Simulation summary

Within GFN1-xTB (tight binding), Si3GeSn2 (space group P3m1) (-0.75% isotropic strain within the (0001) plane) is found to have an energy relative to the unstrained structure of 1.141 meV atom⁻¹ and a ⟨σ_∥⟩ (tension positive) of -0.854 GPa.